First-principles data

| formula | space group | system | expt. | functional | remark | result |
|---|---|---|---|---|---|---|
| AsVO4 | No. 88 | - | - | DFT (r2SCAN) | - | onset of strong absorption (10 per μm) 1.664 eV; reflectance at 589 nm 28.59 %; refractive index at 589 nm 3.089; extinction coefficient at 589 nm 0.763; refractive index at 193 nm 2.329; extinction coefficient at 193 nm 2.280 |
| Ag2GeSTe2 | Cmc21 | +1.6% uniaxial strain along [100] | - | TASK | - | onset of strong absorption (10 per μm) 1.239 eV; reflectance at 589 nm 26.33 %; refractive index at 589 nm 2.889; extinction coefficient at 589 nm 0.750; refractive index at 193 nm 1.944; extinction coefficient at 193 nm 1.703 |
| cadmium titanium oxide | No. 62 | uniaxially strained by +1.6% along [001] | - | DFT (PBEsol) | - | onset of strong absorption (10 per μm) 2.558 eV; reflectance at 589 nm 27.01 %; refractive index at 589 nm 3.164; extinction coefficient at 589 nm 0.001; refractive index at 193 nm 1.963; extinction coefficient at 193 nm 1.238 |
| KAlSiO4 | No. 82 | -0.5% (001) biaxial strain | unstrained KAlSiO4 (kaliophilite): refractive index 1.532 (at 589 nm) | mBJ | - | onset of strong absorption (10 per μm) 9.504 eV; reflectance at 589 nm 2.919 %; refractive index at 589 nm 1.412; extinction coefficient at 589 nm 0.000; refractive index at 193 nm 1.486; extinction coefficient at 193 nm 0.000 |
| W2MoS2Se2Te2 | No. 156 | -1.5% (0001) biaxial strain | - | r2SCAN+D3(BJ) | - | onset of strong absorption (10 per μm) 1.688 eV; reflectance at 589 nm 37.69 %; refractive index at 589 nm 3.915; extinction coefficient at 589 nm 0.986; refractive index at 193 nm 1.818; extinction coefficient at 193 nm 2.191 |
| xenon | No. 194 | - | Xe (solid, Fm-3m): refractive index 1.485 (at 589 nm, 80 K) | DD-r2SCANH | doubtful: the result may owe much to the strain of another method's geometry | onset of strong absorption (10 per μm) 10.46 eV; reflectance at 589 nm 3.302 %; refractive index at 589 nm 1.444; refractive index at 193 nm 1.532; extinction coefficient at 193 nm 0.000 |
| BeCd2HgS4 | No. 121 | - | - | DFT (PBEsol) | - | onset of strong absorption (10 per μm) 2.510 eV; reflectance at 589 nm 24.96 %; refractive index at 589 nm 2.972; extinction coefficient at 589 nm 0.259; refractive index at 193 nm 2.205; extinction coefficient at 193 nm 1.898 |
| M'-type lutetium tantalate | - | - | - | hybrid DFT (HSE06) | doubtful: the result may have an error that comes from the set-up or the analysis | onset of strong absorption (10 per μm) 6.204 eV; reflectance at 589 nm 12.38 %; refractive index at 589 nm 2.086; refractive index at 193 nm 3.010; extinction coefficient at 193 nm 0.371 |
| In2SSe2 | No. 109 | under an applied pressure of 2 GPa | - | SCAN | - | onset of strong absorption (10 per μm) 3.017 eV; reflectance at 589 nm 20.14 %; refractive index at 589 nm 2.624; extinction coefficient at 589 nm 0.094; refractive index at 193 nm 1.813; extinction coefficient at 193 nm 1.997 |
| SrAsH | No. 160 | +1.5% biaxial (0001) strain at constant perpendicular cell length | - | DFT (r2SCAN) | - | onset of strong absorption (10 per μm) 2.240 eV; reflectance at 589 nm 28.23 %; refractive index at 589 nm 3.256; extinction coefficient at 589 nm 0.181; refractive index at 193 nm 1.762; extinction coefficient at 193 nm 1.784 |
| Pb3Cl2Br4 | No. 164 | fixed Sn3Cl2Br4 cell | - | hybrid DFT (HSE06) | - | onset of strong absorption (10 per μm) 4.503 eV; reflectance at 589 nm 14.79 %; refractive index at 589 nm 2.249; extinction coefficient at 589 nm 0.000; refractive index at 193 nm 2.319; extinction coefficient at 193 nm 2.344 |
| BaBiCuTe3 | No. 63 | - | - | DFT (r2SCAN) | - | onset of strong absorption (10 per μm) 1.647 eV; reflectance at 589 nm 43.53 %; refractive index at 589 nm 4.591; extinction coefficient at 589 nm 1.123; refractive index at 193 nm 1.178; extinction coefficient at 193 nm 1.837 |
| Ag4CdHgBr8 | No. 38 | - | - | hybrid DFT (HSE06) | - | onset of strong absorption (10 per μm) 3.796 eV; reflectance at 589 nm 12.06 %; refractive index at 589 nm 2.064; extinction coefficient at 589 nm 0.000; refractive index at 193 nm 2.027; extinction coefficient at 193 nm 0.486 |
| SrGa2PtO6 | No. 148 | - | - | BEEF-vdW | - | onset of strong absorption (10 per μm) 3.874 eV; reflectance at 589 nm 15.38 %; refractive index at 589 nm 2.290; extinction coefficient at 589 nm 0.000; refractive index at 193 nm 1.422; extinction coefficient at 193 nm 0.844 |
| Cu2AlBS4 | No. 39 | - | - | DSH | - | onset of strong absorption (10 per μm) 3.692 eV; reflectance at 589 nm 20.71 %; refractive index at 589 nm 2.670; extinction coefficient at 589 nm 0.000; refractive index at 193 nm 2.451; extinction coefficient at 193 nm 1.260 |
| C3H3BrO2 | No. 36 | under an applied pressure of 1 GPa | - | OFR2 | - | onset of strong absorption (10 per μm) 2.995 eV; reflectance at 589 nm 12.58 %; refractive index at 589 nm 2.099; extinction coefficient at 589 nm 0.000; refractive index at 193 nm 1.359; extinction coefficient at 193 nm 0.415 |